Compound  Space group  System  Method  Remark  Mean free path below which phonons carry 50% of the heat [nm]
ZnInGaO4  R3m  Ta on Zn's site, ordered model, charge +3, no free-carrier scattering, 1e20 defects/cm³, 300 K, relaxation-time approximation  HSE06 (partly with r²SCAN force constants) + T-matrix and Boltzmann transport  the same calculation in r2SCAN missed its lab check on dopants that give free carriers; the defect's scattering is probably a little low; the real, disordered material conducts heat much less well  230